DFT results

LAK on r²SCAN geometries gives an O atom (bonded to 3 Ga; 3.93 Å from the defect) at an O vacancy (charge +2; the missing O was bonded to 3 Ga; nearest metals Ga at 2.2 Å, Ga at 2.5 Å, Ga at 2.5 Å, Ga at 3.0 Å and Ga at 3.6 Å) in a-Ga2O3 (remark: such values missed their lab check; a learned potential made the glass) a ¹⁷O C_Q of 5.04 MHz.
HSE06 on r²SCAN geometries predicts that an O atom (bonded to 1 In and 3 Zn; to 2 In and 2 Zn without the defect; 2.36 Å from the defect) at an O vacancy holding one H (charge -1; as H on metal; the missing O was bonded to 4 Zn; nearest metals Zn at 1.8 Å, Zn at 1.9 Å, Zn at 2.1 Å, Zn at 2.1 Å and Ga at 3.5 Å) in amorphous phase of In-Ga-Zn-O with 5:1:6 cation stoichiometry (remark: such values missed their lab check; a learned potential made the glass; it may ionize in a larger cell; metals trap two of the electrons, and in HSE06 such forms are almost never as stable as charge +1) has a ¹⁷O C_Q of 1.00 MHz.
DFT-r2SCAN predicts that an O atom (bonded to 4 Zn; 2.99 Å from the defect) at interstitial H (charge -1; as H on metal; nearest metals Zn at 1.7 Å, Zn at 2.0 Å, Zn at 2.4 Å, Zn at 2.5 Å and Zn at 2.9 Å) in amorphous gallium zinc oxide with an atomic Ga:Zn ratio of 1:5 (remark: such values missed their lab check; a learned potential made the glass; usually not the lowest form at this charge) has a ¹⁷O C_Q of -1.23 MHz and a quadrupolar asymmetry parameter ηQ of 0.21.
DFT-r2SCAN predicts that an O atom (bonded to 2 In and 2 Ga; 2.65 Å from the defect) at an O vacancy (charge 0; the missing O was bonded to 3 In and 1 Ga; nearest metals Ga at 1.5 Å, In at 2.0 Å, In at 2.4 Å, In at 2.5 Å and Ga at 3.5 Å) in amorphous indium gallium oxide with an atomic In:Ga ratio of 1:1 (remark: such values missed their lab check; a learned potential made the glass) has a ¹⁷O C_Q of 4.35 MHz and a quadrupolar asymmetry parameter ηQ of 0.42.
LAK on r²SCAN geometries predicts that an O atom (bonded to 2 In and 1 Ga; 2.99 Å from the defect) at an O vacancy holding one H (charge +1; as H on metal; the missing O was bonded to 3 In; nearest metals In at 2.0 Å, In at 2.1 Å, In at 2.3 Å, Zn at 2.8 Å and Ga at 3.3 Å) in amorphous phase of In-Ga-Zn-O with 3:1:1 cation stoichiometry (remark: such values missed their lab check; a learned potential made the glass; includes a lasting rearrangement of the glass) has a ¹⁷O C_Q of 4.30 MHz.
DFT-r2SCAN predicts that an O atom (bonded to 3 Ga; 2.93 Å from the defect) at an O vacancy holding one H (charge +1; as H on metal; the missing O was bonded to 3 Ga; nearest metals Ga at 1.7 Å, Ga at 2.3 Å, Ga at 2.5 Å, Ga at 2.9 Å and Ga at 3.3 Å) in amorphous gallium zinc oxide with an atomic Ga:Zn ratio of 5:1 (remark: such values missed their lab check; a learned potential made the glass) has a ¹⁷O C_Q of 4.98 MHz and a quadrupolar asymmetry parameter ηQ of 0.39.
DFT-r2SCAN gives an O atom (bonded to 3 In and 1 Ga; 3.65 Å from the defect) at interstitial H (charge -1; as a hydroxyl; nearest metals Ga at 2.3 Å, Ga at 2.3 Å, Ga at 2.7 Å, In at 2.8 Å and In at 2.9 Å) in amorphous In-Ga-Zn oxide (In:Ga:Zn = 2:3:1) (remark: such values missed their lab check; a learned potential made the glass; metals trap two of the electrons, and in HSE06 such forms are almost never as stable as charge +1) a ¹⁷O C_Q of 2.41 MHz and a quadrupolar asymmetry parameter ηQ of 0.52.
DFT-r2SCAN predicts that an O atom (bonded to 2 In and 2 Zn at 2.02 to 2.31 Å) in amorphous indium zinc oxide with an atomic In:Zn ratio of 1:3 (pristine structure from quench run 6) (remark: such values missed their lab check; a learned potential made the glass) has a ¹⁷O C_Q of 3.79 MHz and a quadrupolar asymmetry parameter ηQ of 0.77.
HSE06 on r²SCAN geometries predicts that an O atom (bonded to 1 Ga and 3 Zn; 3.72 Å from the defect) at interstitial H (charge +1; as a hydroxyl; nearest metals Ga at 2.4 Å, Ga at 2.4 Å, Ga at 2.6 Å, Ga at 2.9 Å and Ga at 2.9 Å) in amorphous gallium zinc oxide with an atomic Ga:Zn ratio of 2:1 (remark: such values missed their lab check; a learned potential made the glass; includes a lasting rearrangement of the glass) has a ¹⁷O C_Q of -1.82 MHz.
LAK on r²SCAN geometries gives an O atom (of a hydroxyl; neighbours Zn at 2.07 Å (which has 4 O), In at 2.15 Å (5 O), In at 2.35 Å (6 O); H at 0.995 Å; 0.99 Å from the defect) at an O vacancy holding two H (charge +2; as one H on metal and a hydroxyl; the missing O was bonded to 2 In and 2 Zn; nearest metals Zn at 1.8 Å, In at 2.4 Å, In at 2.4 Å, Zn at 2.8 Å and Zn at 3.6 Å) in amorphous indium zinc oxide with an atomic In:Zn ratio of 1:5 (remark: such values missed their lab check; a learned potential made the glass) a ¹⁷O C_Q of -4.88 MHz and a quadrupolar asymmetry parameter ηQ of 0.61.
DFT-r2SCAN gives an O atom (neighbours Ga at 1.78 Å (which has 3 O), Ga at 1.88 Å (5 O), Zn at 1.93 Å (5 O); 2.77 Å from the defect) at an O vacancy holding one H (charge -1; as H on metal; the missing O was bonded to 3 Ga; nearest metals Ga at 1.6 Å, Ga at 1.7 Å, Ga at 2.1 Å, Ga at 3.4 Å and Ga at 3.5 Å) in amorphous phase of In-Ga-Zn-O with 1:4:1 cation stoichiometry (remark: such values missed their lab check; a learned potential made the glass; metals trap two of the electrons, and in HSE06 such forms are almost never as stable as charge +1) a ¹⁷O C_Q of 4.79 MHz and a quadrupolar asymmetry parameter ηQ of 0.69.
DFT-r2SCAN gives an O atom (bonded to 1 Ga and 2 Zn at 1.85 to 1.99 Å) in amorphous In-Ga-Zn oxide (In:Ga:Zn = 1:1:4) (defect-free, quenched sample 6) (remark: such values missed their lab check; a learned potential made the glass; the sign means little, as η is near 1) a ¹⁷O C_Q of 3.44 MHz and a quadrupolar asymmetry parameter ηQ of 0.95.
DFT-r2SCAN gives an O atom (bonded to 4 In; 2.63 Å from the defect) at interstitial H (charge -1; as a hydroxyl; nearest metals Zn at 2.5 Å, In at 2.6 Å, In at 2.8 Å, In at 2.9 Å and In at 3.3 Å) in amorphous In-Ga-Zn oxide (In:Ga:Zn = 10:1:1) (remark: such values missed their lab check; a learned potential made the glass; it may ionize in a larger cell; metals trap two of the electrons, and in HSE06 such forms are almost never as stable as charge +1) a ¹⁷O C_Q of 2.81 MHz and a quadrupolar asymmetry parameter ηQ of 0.29.
LAK on r²SCAN geometries gives an O atom (bonded to 2 Ga and 1 Zn; 3.79 Å from the defect) at interstitial H (charge -1; as H on metal; nearest metals Zn at 1.6 Å, Zn at 1.7 Å, Ga at 2.8 Å, Ga at 3.3 Å and Zn at 3.4 Å) in amorphous gallium zinc oxide with an atomic Ga:Zn ratio of 1:1 (remark: such values missed their lab check; a learned potential made the glass; usually not the lowest form at this charge; includes a lasting rearrangement of the glass) a ¹⁷O C_Q of 6.09 MHz.
LAK on r²SCAN geometries gives an O atom (bonded to 3 In and 1 Ga; 3.17 Å from the defect) at an O vacancy (charge 0; the missing O was bonded to 2 In and 1 Ga; nearest metals Ga at 1.5 Å, In at 1.9 Å, In at 2.4 Å, In at 3.2 Å and Ga at 3.3 Å) in amorphous indium gallium oxide with an atomic In:Ga ratio of 2:1 (remark: such values missed their lab check; a learned potential made the glass) a ¹⁷O C_Q of 1.73 MHz.
LAK on r²SCAN geometries gives an O atom (bonded to 1 In, 1 Ga and 1 Zn; 2.04 Å from the defect) at interstitial H (charge +1; as a hydroxyl; nearest metals Zn at 2.3 Å, Ga at 2.4 Å, In at 2.6 Å, Ga at 3.0 Å and In at 3.0 Å) in amorphous phase of In-Ga-Zn-O with 3:2:1 cation stoichiometry (remark: such values missed their lab check; a learned potential made the glass) a ¹⁷O C_Q of -4.09 MHz.
HSE06 on r²SCAN geometries predicts that an O atom (bonded to 3 Ga; 3.16 Å from the defect) at an O vacancy holding one H (charge -1; as H on metal; the missing O was bonded to 3 Ga; nearest metals Ga at 1.8 Å, Ga at 1.8 Å, Ga at 2.6 Å, Ga at 3.4 Å and Ga at 3.5 Å) in amorphous indium gallium oxide with an atomic In:Ga ratio of 1:5 (remark: such values missed their lab check; a learned potential made the glass; metals trap two of the electrons, and in HSE06 such forms are almost never as stable as charge +1; includes a lasting rearrangement of the glass) has a ¹⁷O C_Q of 5.40 MHz.
DFT-r2SCAN gives an O atom (bonded to 1 In and 3 Zn; 3.06 Å from the defect) at an O vacancy holding one H (charge +1; as H on metal; the missing O was bonded to 3 In and 2 Zn; nearest metals Zn at 1.9 Å, In at 2.1 Å, In at 2.5 Å, In at 2.7 Å and Zn at 2.7 Å) in amorphous indium zinc oxide with an atomic In:Zn ratio of 1:2 (remark: such values missed their lab check; a learned potential made the glass) a ¹⁷O C_Q of 2.46 MHz and a quadrupolar asymmetry parameter ηQ of 0.62.
DFT-r2SCAN predicts that an O atom (bonded to 3 In; 3.76 Å from the defect) at interstitial H (charge +1; as a hydroxyl; nearest metals In at 2.6 Å, In at 2.8 Å, In at 2.9 Å, In at 2.9 Å and In at 3.1 Å) in amorphous indium zinc oxide with an atomic In:Zn ratio of 5:1 (remark: such values missed their lab check; a learned potential made the glass) has a ¹⁷O C_Q of 4.75 MHz and a quadrupolar asymmetry parameter ηQ of 0.41.
HSE06 on r²SCAN geometries predicts that an O atom (neighbours Ga at 1.83 Å (which has 4 O), Zn at 1.97 Å (3 O), In at 2.13 Å (4 O); 2.75 Å from the defect) at an O vacancy (charge 0; the missing O was bonded to 2 In and 1 Zn; nearest metals In at 1.7 Å, In at 1.9 Å, Zn at 2.0 Å, Zn at 2.9 Å and Ga at 3.6 Å) in amorphous phase of In-Ga-Zn-O with 2:1:2 cation stoichiometry (remark: such values missed their lab check; a learned potential made the glass; the sign means little, as η is near 1) has a ¹⁷O C_Q of -5.27 MHz and a quadrupolar asymmetry parameter ηQ of 0.93.
HSE06 on r²SCAN geometries predicts that an O atom (bonded to 3 In and 1 Zn; 2.86 Å from the defect) at an O vacancy holding two H (charge 0; as two H on metals; the missing O was bonded to 3 In; nearest metals In at 1.9 Å, In at 2.3 Å, In at 2.4 Å, Zn at 3.2 Å and Zn at 3.3 Å) in amorphous In-Zn oxide (In:Zn = 1:1) (remark: such values missed their lab check; a learned potential made the glass; includes a lasting rearrangement of the glass) has a ¹⁷O C_Q of 2.01 MHz.
HSE06 on r²SCAN geometries predicts that an O atom (bonded to 1 In, 1 Ga and 2 Zn; 2.70 Å from the defect) at an O vacancy with one H 2.4 Å away (charge -1; as H on metal; the missing O was bonded to 2 In, 1 Ga and 1 Zn; the metals nearest to the vacant site are In at 1.7 Å, Ga at 1.9 Å, Zn at 2.3 Å, In at 2.6 Å and Zn at 3.4 Å) in amorphous phase of In-Ga-Zn-O with 1:3:6 cation stoichiometry (remark: such values missed their lab check; a learned potential made the glass; it may ionize in a larger cell; metals trap two of the electrons, and in HSE06 such forms are almost never as stable as charge +1) has a ¹⁷O C_Q of -3.14 MHz.
HSE06 on r²SCAN geometries predicts that an O atom (bonded to 2 In and 2 Zn at 1.93 to 2.25 Å) in amorphous In-Ga-Zn oxide (In:Ga:Zn = 2:1:3) (defect-free, quenched sample 6) (remark: such values missed their lab check; a learned potential made the glass; the sign means little, as η is near 1) has a ¹⁷O C_Q of 2.48 MHz.
HSE06 on r²SCAN geometries gives an O atom (bonded to 2 Ga and 1 Zn; 1.80 Å from the defect) at an O vacancy (charge +2; the missing O was bonded to 2 Ga and 2 Zn; nearest metals Ga at 1.7 Å, Zn at 2.1 Å, Ga at 2.5 Å, Zn at 2.7 Å and Ga at 3.1 Å) in InGaZnO4 in a low-density amorphous state at 4.75 g/cm³ (remark: such values missed their lab check; a learned potential made the glass; includes a lasting rearrangement of the glass) a ¹⁷O C_Q of 4.86 MHz.